DFT results

With r²SCAN, we obtain for Ga-site W near the a-HfO2/a-InGa3Zn2O8 interface (0.9 Å into the amorphous InGa3Zn2O8 from interface 2, at a site bonded to 4 O) (remark: one site in one model; one charge is only metastable; the glass itself may hold the carrier) a transition level above valence band of amorphous InGa3Zn2O8 (+1/0) of 2.43 eV.
Calculations on N on O's site near the interface of amorphous Al2O3 on amorphous InGa3Zn2O8 (1.2 Å into the amorphous Al2O3 from interface 1, at a site bonded to 2 Al + 1 Ga) with HSE (remark: one site in one model; not converged with the cell's size; this method missed its lab check) yield a transition level above valence band of amorphous InGa3Zn2O8 (+1/0) of 1.95 eV, a transition level below conduction band of amorphous InGa3Zn2O8 (+1/0) of 0.91 eV, a transition level above valence band of amorphous Al2O3 (+1/0) of 1.67 eV and a transition level below conduction band of amorphous Al2O3 (+1/0) of 3.77 eV.